Computed values

CsAgO in I4/mmm, Pb substituting for Ag, 25% Pb
functional: DFT (PBEsol)
unit-cell parameter a: 10.50 Å
c: 6.024 Å
doped-site bond distance d_avg, averaged over the 2 nearest neighbours: 2.197 Å
relative change in mean atomic volume: 5.218 %

rutile TiO2
functional: DFT (PBE)
calculated Eg^dir: 1.822 eV
experiment: smallest direct gap 3.2 eV (rutile)

M'-TaYO4(010) slab, 16.3 Å slab
functional: DFT (PBEsol)
average nearest-neighbor distance: 1.966 Å
distance between the top and bottom atomic planes of the slab: 15.43 Å
minimum distance between any two atoms: 1.845 Å

monoclinic MoCoS2Se2 in Cm
functional: rev-vdW-DF2
E_f: -0.48 eV per atom

rucklidgeite (Bi2PbTe4) in R-3m, two-dimensional (2D) nanosheet, 2 monolayers
functional: DFT (PBE)
E_vac − E_CBM: 3.77 eV

rock-salt MgS in Fm-3m, Sb_{S} center, 1 of 27 replaced
functional: DFT (PBEsol)
cell spin magnetic moment: 1 μ_B
largest atomic spin magnetic moment: 0.243 μ_B

triclinic Zn2InYSi2N6 in P1
functional: DFT (r2SCAN)
theoretical density: 5.425 g/cm^3
average nearest-neighbor distance: 1.854 Å
unit-cell parameter a: 5.115 Å
cell parameter along the b axis: 5.713 Å
c: 5.722 Å
mean separation ⟨d⟩ between yttrium and its 5 closest neighbors: 2.383 Å

C54 TiSi2 in Fddd, Mn_{Ti} center, biaxial ε∥ = -3% on (010), doping level 1/12
functional: DFT (r2SCAN)
remark: doubtful: the average over energy may be far from the value at the Fermi level itself, and can even change the other way
mean density of states in a window of roughly ±0.4 eV centred on EF: 0.319 states/eV per atom

trigonal Zn3CdMg2O6 in P31m
functional: DFT (PBE)
E_f: -1.75 eV per atom

CuSe in P63/mmc
functional: DFT (PBE)
E_f: -0.06 eV per atom
experiment: CuSe (α, P63/mmc): formation enthalpy -39.5 kJ/mol (298.15 K, direct synthesis calorimetry)

NbFe6Ge6 in P6/mmm, (10-11) surface, 11.5 Å film
functional: DFT (PBE)
average nearest-neighbor distance: 2.484 Å
distance between the top and bottom atomic planes of the slab: 10.26 Å
minimum distance between any two atoms: 2.375 Å

monoclinic TiZr2HfSi4 in Pm
functional: DFT (PBEsol)
mean density of states in a window of roughly ±0.4 eV centred on EF: 0.334 states/eV per atom
G_Hill: 100.1 GPa
aggregate Young's modulus Y (VRH): 246.8 GPa
VRH Poisson's ratio: 0.233

C in Fd-3m, (110) surface, 5.1 Å film, hydrogen-capped
functional: PBE0@PBE
valence band maximum below the vacuum level: 4.46 eV

orthorhombic Re4Y2SiGeC2 in Amm2
functional: DFT (PBEsol)
mean density of states in a window of roughly ±0.4 eV centred on EF: 0.511 states/eV per atom

rock-salt SrSe in Fm-3m, S_{Se} center, 1 of 16 replaced
functional: vdW-DF-C09
remark: doubtful: it includes the strain energy of another functional's geometry
substitutional energy: -0.33 eV

orthorhombic Zn4AgNi3(010) slab in Cmmm, 18.0 Å slab
functional: DFT-LDA
mean density of states in a window of roughly ±0.2 eV centred on EF: 0.425 states/eV per atom